Calculated properties

Task: estimate the r2SCAN+rVV10 result for Ta2NiSe5 in Cmcm.
Answer: electronic density of states at the Fermi level N(EF) 0.18 per eV per atom